1. Ru_3 cluster on TiN(111) with NH at 100% of the next-layer N sites, lowest flat-lying form: r²SCAN+rVV10 (remark: an idealized termination; the flat form isn't level) net Bader charge of the cluster 0.78 e, ms of the cluster (Hirshfeld, net) 2.7 Bohr magnetons, cluster–support adhesion energy, E_adh (gas-phase cluster fixed in the adsorbed geometry as reference, positive for binding) 3.72 eV